Calculated properties

Formula  System  Theory  Remark  Vertical electric polarisation P_2D (upwards taken as positive) [pC/m]  Electrostatic potential offset of the upper vacuum from the lower vacuum [V]
α-In<sub>2</sub>Se<sub>3</sub>-type monolayer AlInS<sub>3</sub> (S-Al-S-In-S, bottom to top)  relaxed from a polar starting structure with the fourfold-coordinated metal at the bottom and the sixfold-coordinated one on top  HSE06 on r2SCAN+rVV10 geometries  not checked against measurements; another form is lower than the polar one  -17.81  -2.012